DFT results

## full-Heusler DyPd2Pb
HSE results
density of states within about 0.2 eV of the Fermi level: 1.757 states/eV per atom
spin polarisation near the Fermi level: -77.20 %
largest spin moment on one atom: 5.017 μB

## MgIn7 (Fm-3m)
AM05 results
remark: doubtful
density of states within about 0.2 eV of the Fermi level: 0.326 states/eV per atom

## NiMo7 (P4/mmm, no. 123)
LDA results
density of states within about 0.2 eV of the Fermi level: 0.897 states/eV per atom

## YRu3Ni2 (P6/mmm, no. 191)
vdW-DF-cx results
density of states within about 0.2 eV of the Fermi level: 1.074 states/eV per atom

## Ni2Cu3 (Immm), -1% biaxial strain in the (100) plane
r²SCAN results
density of states within about 0.2 eV of the Fermi level: 0.871 states/eV per atom
largest spin moment on one atom: 0.479 μB

## TaW3Pt2 (Cmmm)
GGA-PBEsol results
density of states within about 0.2 eV of the Fermi level: 0.567 states/eV per atom
shear modulus (Hill average): 77.77 GPa
Young's modulus (Hill average): 214.9 GPa
Poisson's ratio (Hill average): 0.382
longitudinal speed of sound in a polycrystal: 4.524 km/s
transverse speed of sound in a polycrystal: 1.978 km/s

## Sc4RuPd2Zn (R-3m, no. 166)
HISS+SOC results
density of states within about 0.2 eV of the Fermi level: 0.409 states/eV per atom

## Mo2Ga2C (P63/mmc, no. 194), +1.6% uniaxial strain along [0001]
r²SCAN results
density of states within about 0.2 eV of the Fermi level: 0.383 states/eV per atom
energy relative to the unstrained cell: 3.629 meV/atom
uniaxial stress, positive in tension: 4.343 GPa